First-principles data

formula; case; theory; Ge–N distance (center to ligand) [Å]; smallest angle between two Ge–N bonds at the same Ge atom [degrees]; max. bond angle N-Ge-N [degrees]
gaseous Ge(NHMe)4; name: tetrakis(methylamino)germane; ωB97X-D3(BJ); 1.829; 103; 121